{"compound": "HfZrTaN3", "space_group": "P21/m", "method": "revPBE", "enthalpy of formation [eV per atom]": -1.49}